Simulation summary

Calculations on the reaction MoO(NH)Cl2* → MoOCl2* + NH* on β-Mo2N(001) with non-spin-polarized r2SCAN+rVV10//rev-vdW-DF2 (remark: the same calculation in rev-vdW-DF2 missed its lab check; these minima needn't be the lowest) yield an E_TS − E_min, with min the local minimum just before the transition state of 1.477 eV and an activation energy for the back reaction from the local minimum just after the saddle point of 0.945 eV.
Calculations on intermetallic Re2Al (I4/mmm) (0.2 at.% excess Al) with RPBE + dilute-defect thermodynamics (remark: the same calculation in r2SCAN missed its lab check on diffusion in compounds; a lower path may exist) yield an effective activation energy for divacancy-mediated diffusion in the basal plane at 300 °C (formation + migration) of 7.43 eV, an effective activation energy of diffusion perpendicular to the c axis at 300 °C, Al interstitial mechanism, formation and migration included of 6.25 eV and an effective activation energy of diffusion perpendicular to the c axis at 300 °C, Re interstitial mechanism, formation and migration included of 8.89 eV.
Calculations on the gas-phase reaction La(iPr-fmd)3 + HF → LaF(iPr-fmd)2 + HiPr-fmd (iPr-fmd: N,N'-diisopropylformamidinato) with r2SCAN-D4//PBE0-D3(BJ) (remark: not checked against measurements) yield a ΔrH(298 K) of -48.2 kJ/mol.
Calculations on an O atom (bonded to 2 In and 2 Zn; 3.18 Å from the defect) at an O vacancy (charge 0; the missing O was bonded to 1 In and 3 Zn; nearest metals In at 1.7 Å, Zn at 1.7 Å, Zn at 1.7 Å, Zn at 2.6 Å and Zn at 3.3 Å) in amorphous In-Zn oxide (In:Zn = 1:1) with r²SCAN (remark: not checked against measurements; a learned potential made the glass; with the core hole its sign may differ) yield an O 1s BE shift (initial state only) vs. mean O BE of the defect-free film of -0.07 eV and an initial-state contribution to the O 1s binding energy shift, referenced to the same atom with no defect present of 0.00 eV.
With r²SCAN, we obtain for an O atom (bonded to 1 In, 1 Ga and 2 Zn; 3.24 Å from the defect) at interstitial H (charge +1; as a hydroxyl; nearest metals Zn at 2.5 Å, Ga at 2.7 Å, In at 2.8 Å, Zn at 2.9 Å and Zn at 3.0 Å) in low-density amorphous InGaZnO4 (5.53 g/cm³) (remark: not checked against measurements; a learned potential made the glass; without the cell's charged background, about 0.2 eV higher per unit of positive charge; with the core hole its sign may differ) an O 1s BE shift (initial state only) vs. mean O BE of the defect-free film of -0.02 eV and an initial-state contribution to the O 1s binding energy shift, referenced to the same atom with no defect present of 0.00 eV.
Calculations on TaCl5 adspecies on the Si termination of TaSi2(10-12) with detailed balance with unit sticking on r2SCAN+rVV10//rev-vdW-DF2 (remark: the same calculation in rev-vdW-DF2 missed its lab check on binding energies) yield a log10 k_des (s⁻¹) at 200 °C of -0.6, a log10 k_des (s⁻¹) at 300 °C of 2.7 and a log10 k_des (s⁻¹) at 400 °C of 4.9.
With r²SCAN, we obtain for the coherent twin boundary on (111) in CdTe (cadmium telluride) (F-43m) (a rotation twin, with 2×10²⁰ free holes per cm³) (remark: not checked against measurements) a planar fault energy of 4.7 mJ/m².
With PBE0-D3(BJ), we obtain for the gas-phase reaction YCp3 + NH3 → YCp2(NH2) + CpH a magnitude of the imaginary frequency at the transition state of 691 cm⁻¹, a d(N-H) of the breaking bond in the transition state of 1.586 Å, a d(Y-C) of the breaking bond in the transition state of 3.662 Å, a C···H separation in the TS structure for the nascent bond of 1.257 Å and an Y···N separation in the TS structure for the nascent bond of 2.257 Å.
With r2SCAN+rVV10, we obtain for the reaction SiH2Cl* + H* → SiH2* + HCl(g) (elimination from an adsorbed fragment; the group's Cl leaves with the other site's H, and its Si atom bonds to that site) at neighbouring atoms of two dimers in one row (Ge-SiH2Cl and Ge-H) on otherwise H-covered Si(001)-2×1 (2.36 nm² cell) a ΔE_ZPE for the forward barrier, measured from the beginning of the path of -0.11 eV and a ZPE correction to the reaction energy, with separated products as the final state of -0.07 eV.
With LAK on r2SCAN geometries, we obtain for an In atom (bonded to 6 O; to 7 O without the defect; 3.92 Å from the defect) at an O vacancy (charge +2; the missing O was bonded to 2 In and 2 Zn; nearest metals In at 2.0 Å, Zn at 2.3 Å, Zn at 2.3 Å, In at 3.0 Å and Zn at 3.4 Å) in amorphous In-Ga-Zn-O (In:Ga:Zn = 3:1:1) (remark: such values missed their lab check, which had only other elements; a learned potential made the glass; includes a lasting rearrangement of the glass) a nuclear quadrupole interaction constant C_Q(¹¹⁵In) of 330 MHz.
Calculations on gaseous WS (name: tungsten monosulfide) with binary-encounter-Bethe (BEB) theory on Hartree-Fock orbitals with an ωB97M-V threshold (remark: not checked against measurements; its ionization threshold is unsure; Hartree-Fock's electronic state may differ from DFT's; a ground state's spin is unsure) yield a σ_ion (total, electron impact, 50 eV) of 8.95 Å², a σ_ion (total, electron impact, 70 eV) of 8.92 Å², a σ_ion (total, electron impact, 100 eV) of 8.31 Å², a σ_ion (total, electron impact, 200 eV) of 6.27 Å², a σ_ion (total, electron impact, 500 eV) of 3.57 Å² and a σ_ion (total, electron impact, 1000 eV) of 2.14 Å².
With r2SCAN + Boltzmann transport with a constant relaxation time, we obtain for cubic lanthanum dihydride (r2SCAN structure) (remark: this method missed its lab check on Hall coefficients for a constant mean free path) a low-field ordinary Hall constant at 295 K (positive if hole-like) of -0.916 ×10⁻¹⁰ m³/C.
Calculations on the reaction Si-O + H2O → Si-OH + H-O of one molecule with one Si-O bond in amorphous Hf2Si2O5N2 (at one 1.7 Å bond picked as typical, with the attacked Si bonded to 3 O and 1 N, and the leaving O to 2 Si and 1 Hf at angles of 121° and 127° to the bond) with transition-state theory on r2SCAN+rVV10 (remark: not checked against measurements; a learned potential made the glass; other bonds change too; includes the molecule's move from another atom, where it may react more easily; no tunnelling or back reaction) yield a common logarithm of the preexponential factor A in s⁻¹ (T = 25 °C, zero-point contribution included) of 14.5, a common logarithm of the preexponential factor A in s⁻¹ (T = 400 °C, zero-point contribution included) of 13.7 and a common logarithm of the preexponential factor A in s⁻¹ (T = 900 °C, zero-point contribution included) of 13.4.
Calculations on the cleavage of the Ge–O bond by H3PO4 in water for the Ge(OH)3-OGeH3 cluster model of GeO2 (3 further explicit waters, etchant at 1 mol/L, associative path) with ωB97M-V/SMD//B3LYP-D4 (remark: this method missed its lab check) yield a Gibbs free energy of association of the separated reactants into the reactant complex at 25 °C of 17.3 kJ/mol, a relative Gibbs energy of TS1 (Ge-O formation, 25 °C, separated reactants taken as zero) of 29.1 kJ/mol, a Gibbs free energy at 25 °C of adduct intermediate Int1 referenced to the infinitely separated reactants of 22.7 kJ/mol, a relative Gibbs energy of TS2 (hydrogen transfer, 25 °C, separated reactants as zero) of 26.9 kJ/mol, a Gibbs free energy change from the separated reactants to the second intermediate, an adduct, at 25 °C of 26.2 kJ/mol and a G(TS3, Ge-O breaking) − ΣG(isolated reactants) at 25 °C of 34.2 kJ/mol.
With rev-vdW-DF2//r2SCAN+rVV10, we obtain for the reaction GeCl4(g) → GeCl3* + Cl* (dissociative adsorption) at two neighbouring rebonded atoms at a step's foot (bare Si and bare Si) on otherwise H-covered Si(001)-2×1 with rebonded SB steps (4.73 nm² cell) (remark: not checked against measurements) a precursor-state adsorption energy before reaction (negative = bound) of -0.43 eV and a reaction energy ΔE, separated reactants → product of -3.43 eV.
Calculations on gaseous Cu(PH3) (name: (phosphine)copper) with binary-encounter-Bethe (BEB) theory on Hartree-Fock orbitals with an ωB97M-V threshold (remark: not checked against measurements; Hartree-Fock's electronic state may differ from DFT's) yield a σ_ion (total, electron impact, 8 eV) of 1.03 Å², a σ_ion (total, electron impact, 10 eV) of 1.75 Å², a σ_ion (total, electron impact, 12 eV) of 2.29 Å², a σ_ion (total, electron impact, 15 eV) of 3.04 Å², a σ_ion (total, electron impact, 20 eV) of 4.49 Å² and a σ_ion (total, electron impact, 30 eV) of 6.35 Å².
With ωB97M-V//ωB97X-D3(BJ), we obtain for the dissociative attachment process e + SiFBrI → F + SiBrI⁻ in the gas phase (remark: not checked against measurements) an E_th (thermochemical, 0 K) of 3.02 eV.
Calculations on Na on Si's site in 4H-SiC (P63mc) (4H polytype, quasi-cubic (k) Si site, neutral, 3 unpaired electrons, averaged over directions) with HSE06 (partly with r2SCAN force constants) + T-matrix and Boltzmann transport (remark: the same calculation in r2SCAN missed its lab check; leaves out scattering by the defect's spin or reorientation; the change in the bonds probably reaches beyond the atoms calculated; rough, as it's largely extrapolated to long waves; from a small supercell, whose images affect the defect strongly) yield a phonon heat conductivity for 1 × 10²¹ defects per cubic centimeter at room temperature of 66.9 W m-1 K-1.
Calculations on the C-C pair (CO–CO) in monoclinic zirconium dioxide (P21/c) (charge +2, on the O site with 3 Zr at 2.05 to 2.16 Å, atom: C with 1 C at 1.25 Å and 3 Zr at 2.38 to 2.72 Å, part of the defect) with r²SCAN yield a C Bader charge q (ground state) of -0.50 e.
Calculations on a S dopant on a Te site (STe) in rhombohedral antimony(III) telluride (on the 6c site with 3 Sb neighbours at a mean 3.00 Å) with DD-RSH-CAM (remark: this method missed its lab check) yield a single stable charge state of the dopant of 0.00 e.
Calculations on the gas-phase dissociation SiCl(NHMe)⁻ → Si(NHMe) + Cl⁻ with ωB97M-V//ωB97X-D3(BJ) (remark: not checked against measurements) yield a dissociation energy D_0 of 1.11 eV.
With transition-state theory on HSE06-D3(BJ)//r2SCAN+rVV10, we obtain for the reaction N-H* + SiHCl3 → N-SiCl3* + H2 on amorphous Si3N4 with 4.3 NH2 and 4.3 NH per 100 Å² of surface (1.16 nm² cell, gas at 10 Pa) (remark: r2SCAN+rVV10 missed its lab check on sticking probabilities; includes a surface proton's move; its edge-sharing tetrahedra may be unusually reactive; one patch of a glass that a learned potential made; other bonds change too; the slab has a lower form; with estimated vibrations) a log10(k/s⁻¹) from the adsorbed state at 250 °C of 3.5.
With ωB97M-V//PBE0-D3(BJ), we obtain for the gas-phase reaction AlI3 + HF → AlFI2 + HI a ΔrH(298 K) of -33.8 kJ/mol, a free energy change ΔG for the reaction at 298 K, 1 bar of -38 kJ/mol, a free energy change ΔG for the reaction at 500 K, 1 bar of -42 kJ/mol and a free energy change ΔG for the reaction at 700 K, 1 bar of -46 kJ/mol.
Calculations on gaseous AlH2(AsH3) (name: (arsine)dihydridoaluminium) with ωB97X-D3(BJ) yield a Hirshfeld charge on Al of 0.10 e, a Hirshfeld atomic charge of each terminal H bound to the Al centre of -0.17 e, a Hirshfeld charge on the arsine ligand of 0.25 e, a Hirshfeld spin population on the Al atom of 0.77, a Hirshfeld spin population of each monatomic H ligand on the central Al of 0.05 and a Hirshfeld spin population on the arsine ligand of 0.13.
Calculations on gaseous IrCp (name: (cyclopentadienyl)iridium) with ωB97M-V//ωB97X-D3(BJ) (remark: the singlet is spin-contaminated, so the true gap is probably about twice this) yield a singlet–triplet electronic energy gap (E_S − E_T) of 0.26 eV.
Calculations on the gas-phase dissociation SiH3(CH2tBu) → SiH2(CH2tBu) + H with CCSD(T)//ωB97X-D3(BJ) (remark: not checked against measurements) yield a bond dissociation energy (BDE) at 0 K of 3.91 eV.
Calculations on CrB-type vanadium monoboride (r2SCAN structure, axes c < a < b) with LAK + Boltzmann transport with a constant mean free path (remark: not checked against measurements) yield a transverse Lorentz-force magnetoresistance Δρ/ρ (mean over three axes, B × MFP = 100 T nm) of 1.4 %, a transverse Lorentz-force magnetoresistance Δρ/ρ (mean over three axes, B × MFP = 1000 T nm) of 48 %, a relative resistivity change from orbital motion in a longitudinal magnetic field, averaged over three axes at Bℓ = 100 T nm of 0.99 % and a relative resistivity change from orbital motion in a longitudinal magnetic field, averaged over three axes at Bℓ = 1000 T nm of 30 %.
With ωB97M-V//ωB97X-D3(BJ), we obtain for the reaction GaH(NH2)2⁺(g) → Ga(NH2)2⁺(g) + H(g) (remark: not checked against measurements) a dissociation energy D_0 of 1.22 eV.
With r²SCAN, we obtain for a Ga atom (bonded to 4 O; 3.28 Å from the defect) at interstitial H (charge +1; as a hydroxyl; nearest metals Ga at 2.4 Å, Ga at 2.5 Å, Ga at 2.8 Å, Ga at 3.3 Å and Ga at 3.3 Å) in amorphous-phase Ga2O3 (remark: such values missed their lab check; a learned potential made the glass; includes a lasting rearrangement of the glass; the sign means little, as η is near 1) a nuclear quadrupole coupling constant C_Q of ⁷¹Ga of 27.8 MHz and a quadrupolar asymmetry parameter η_Q of 0.97.
With r2SCAN+rVV10, we obtain for AsH3 adsorbed on bare NiSi(010), in the setting Pnma, whose b is the shortest axis (coverage 0.89 per nm², reacted: split into AsH (on Ni and Si) and 2 × H (on Si), 2 As-H bonds opened) (remark: not checked against measurements; the thin slab distorts; the surface is metastable, as it has a lower form; other products may be lower) an energy change on reactive adsorption of the gas-phase molecule (negative if exothermic) of -2.83 eV.
Calculations on tetragonal (P42/nmc) Hf0.5Zr0.5O2:Mg with Mg at a cation-site fraction of 3.12% and compensating V_O at an O-site fraction of 1.56% (clamped to the polar phase's (111) plane at -2% biaxial strain, in its own lowest orientation, one quasi-random Zr16Hf15MgO63 cell) with GGA-PBEsol (remark: not checked against measurements; the tetragonal cell is distorted, and is tetragonal only on average) yield an average high-frequency dielectric constant ε_∞ of 5.22.
With LAK on r2SCAN geometries, we obtain for an In atom (with a share of the trapped electrons; neighbours O at 2.14, 2.23, 2.23 and 2.54 Å; nearest metal Ga at 2.80 Å; 1.75 Å from the defect) at an O vacancy holding one H (charge -1; as H on metal; the missing O was bonded to 2 In and 1 Ga; nearest metals Ga at 1.5 Å, In at 1.7 Å, In at 2.3 Å, Ga at 3.8 Å and In at 3.9 Å) in amorphous In-Ga-Zn-O (In:Ga:Zn = 2:1:1) (remark: such values missed their lab check, which had only other elements; a learned potential made the glass; metals trap two of the electrons, and in HSE06 such forms are almost never as stable as charge +1) a nuclear quadrupole interaction constant C_Q(¹¹⁵In) of -378 MHz and a quadrupolar asymmetry parameter η_Q of 0.31.